DFT results

Q: What does LAK ΔSCF on r2SCAN geometries give for a Ga atom (with a share of the trapped electrons; neighbours O at 1.89, 1.92 and 1.94 Å; nearest metal Ga at 2.72 Å; 1.59 Å from the defect) at an O vacancy (charge 0; the missing O was bonded to 1 In and 2 Ga; nearest metals Ga at 1.6 Å, Ga at 1.7 Å, In at 2.2 Å, In at 3.3 Å and Ga at 3.5 Å) in indium gallium oxide (amorphous, 1 In per 2 Ga) (remark: not checked against measurements; a learned potential made the glass)?
A: The core-level Ga 2p binding-energy shift (relative to its element's mean in the defect-free film) is -0.81 eV.

Q: What does PBEsol give for a free-standing 0.52 nm thick (100) film of Co (Fm-3m) (3 atomic layers) (remark: this method missed its lab check on elements' work functions)?
A: The work function is 4.86 eV.

Q: What does r2SCAN give for an O atom (bonded to 1 In, 1 Ga and 1 Zn; 3.98 Å from the defect) at interstitial H (charge +1; as a hydroxyl; nearest metals Zn at 2.4 Å, In at 2.5 Å, Zn at 2.6 Å, Ga at 3.3 Å and Ga at 3.7 Å) in low-density a-InGaZnO4 (ρ = 4.75 g/cm³) (remark: not checked against measurements; a learned potential made the glass; without the cell's charged background, about 0.2 eV higher per unit of positive charge; with the core hole its sign may differ)?
A: The initial-state O 1s binding-energy shift (relative to its element's mean in the defect-free film) is 0.02 eV and the initial-state O 1s binding-energy shift (relative to the same atom without the defect) is 0.12 eV.

Task: estimate the r2SCAN+rVV10 result for Ge2H6 adsorbed on p(2×2) asymmetric-dimer structure of clean Si(100) (in-plane cell area 1.18 nm²).
Answer: change in the cell's dipole moment on adsorption (positive if its positive end points outward) 0.41 e Å, zero-point correction to the adsorption energy 0.00 eV and harmonic entropy of adsorption (250 °C, 1 bar) -153 J/(mol K)

Q: What does rev-vdW-DF2 give for the reaction acac* + N2H4* → Hacac* + NH2NH* on Rh(111) (Hacac: acetylacetone (enol), acac: acetylacetonate) (remark: not checked against measurements)?
A: The reaction energy (each species adsorbed separately) is -0.29 eV.

Task: estimate the scalar-relativistic MP2 result for the Zn + Pb system (two neutral atoms in free space) (CM-frame energies, classical scattering off the repulsive wall of the lowest electronic state found) (remark: not checked against measurements).
Answer: momentum-transfer cross section (at 100 eV) 4.80 Å² and momentum-transfer cross section (at 300 eV) 3.13 Å²

Task: estimate the harmonic transition-state theory on rev-vdW-DF2 result for the reaction Ni(CH2CHCH2)(Cp)* + H* → Ni(Cp)* + CH3CHCH2* on Si-terminated NiSi2(111) (remark: this method missed its lab check on barriers; only an estimate, as no saddle converged).
Answer: log10 of the forward rate constant in s⁻¹ (200 °C, per site at unit coverages) -1.2, log10 of the forward rate constant in s⁻¹ (300 °C, per site at unit coverages) 1.4, log10 of the forward rate constant in s⁻¹ (400 °C, per site at unit coverages) 3.2 and log10 of the backward rate constant in s⁻¹ (300 °C, per site at unit coverages) -9.9

Task: estimate the HSE06-D3(BJ)//r2SCAN+rVV10 result for the reaction C5HF6O2* + H2 → Hhfac + H* at a full inhibitor layer of hexafluoroacetylacetone (enol) (bound by Hhfac + OH* → C5HO2F6* + H2O; 0.7 per nm²) on SiOCH, modeled as methylated amorphous SiO2 with 2.8 Si-CH3 and 1.4 OH per nm² (in-plane cell area 1.45 nm²) (remark: r2SCAN+rVV10 missed its lab check on layers' densities and losses; one patch of a glass that a learned potential made; the slab may have a lower form).
Answer: activation barrier (from the adsorbed state) 1.67 eV, transition-state energy (relative to the separated reactants) 1.60 eV, reaction energy (from the separated reactants to the adsorbed products) 0.27 eV, reaction energy (from the separated reactants to the separated products) 0.81 eV and desorption energy of the gaseous product 0.54 eV

Q: What does r2SCAN with HSE06 band edges give for a Zn substitutional on Y in Al3YN4 (Cm, No. 8) (chemically ordered alloy) (remark: the host's gap may be too narrow; this method missed its lab check)?
A: The transition level above valence band (+1/0) is 0.76 eV, the transition level below conduction band (+1/0) is 2.95 eV, the transition level above valence band (0/-1) is 1.39 eV and the transition level below conduction band (0/-1) is 2.32 eV.

Task: estimate the r2SCAN + T-matrix and Boltzmann transport result for a vanadium substitutional on Si in beta-Si3N4 (P6_3/m, No. 176) (charge state -1, 2 unpaired electrons, free-carrier scattering neglected, defect concentration 1 × 10²⁰ cm⁻³, directionally averaged) (remark: this method missed its lab check on dopants that give free carriers; the defect's scattering is probably a little low; leaves out scattering by the defect's spin or reorientation; this method makes the pure crystal's conductivity far too high).
Answer: lattice thermal conductivity at 300 K (free paths limited by boundaries to 20 nm) 17.1 W/(m K), lattice thermal conductivity at 300 K (free paths limited by boundaries to 100 nm) 31.3 W/(m K) and lattice thermal conductivity at 300 K (free paths limited by boundaries to 1000 nm) 52.3 W/(m K)

Q: What does harmonic transition-state theory on optB88-vdW//rev-vdW-DF2 give for the surface reaction CCH2CHC(ads) + O(ads) → CCHCHC(ads) + OH(ads) on Ru(0001) (remark: the same calculation in rev-vdW-DF2 missed its lab check on barriers)?
A: The log10 of the forward rate constant in s⁻¹ (200 °C, per site at unit coverages) is -2.8, the log10 of the forward rate constant in s⁻¹ (300 °C, per site at unit coverages) is 0.0, the log10 of the forward rate constant in s⁻¹ (400 °C, per site at unit coverages) is 2.0 and the log10 of the backward rate constant in s⁻¹ (300 °C, per site at unit coverages) is 2.4.

Task: estimate the r2SCAN+rVV10 result for a free-standing HfO2 slab (parent phase: monoclinic P21/c, orientation: (001), cation layers: 6) (2×1 cell, bare, doped with 2 N for O and 1 O vacancy per 53 Å² cell, dopants in the outermost cation layer) (remark: not checked against measurements).
Answer: mean number of cations bound to N 4, mean bond length of N 2.140 Å, mean Bader charge of N -1.70 e, shortest distance from N to N 5.15 Å, shortest distance from N to O vacancy 3.31 Å and mean change in the bond vectors far from the dopants 0.02 Å

Q: What does r2SCAN give for NiHf2P (P2_1/m, No. 11) (r2SCAN cell and atomic positions, with c > a > b)?
A: The product ρλ of resistivity and mean free path (constant mean free path, from the conductivity's mean over directions) is 18.8 ×10⁻¹⁶ Ω m².

Task: estimate the B2GP-PLYP-D3(BJ)//ωB97X-D3(BJ) result for the gas-phase dissociative electron attachment e⁻ + MoCl2(OMe) → MoCl(OMe)⁻ + Cl (remark: not checked against measurements).
Answer: thermochemical threshold energy at 0 K 2.86 eV

Task: estimate the HSE06 result for a complex of a Mg substitutional on Ga and a N vacancy in wurtzite GaN (P6_3mc, No. 186) (charge +1, spin 1/2, about Cs symmetry, nucleus: Mg with 3 N at 1.99 to 2.01 Å, part of the defect, 3.44 Å from the atom with the most spin) (remark: this charge is never the stable one).
Answer: quadrupole coupling eQVzz/h of ²⁵Mg 26.4 MHz, field-gradient asymmetry η 0.09, net spin on the atom (in its Voronoi cell) 0.120 electrons, net s spin on the atom (in its PAW sphere) 0.002 electrons, net p spin on the atom (in its PAW sphere) 0.007 electrons and net d spin on the atom (in its PAW sphere) 0.002 electrons

Q: What does PBEsol give for wurtzite-type AlN with boron substituted on 8.33% of the cation sites ((0001) film, 0% biaxial strain, Al44B4N48 SQS cell, homogeneous polarization switching via the h-BN-like structure)?
A: The spontaneous polarization (half the charge switched along c) is 137.7 μC/cm².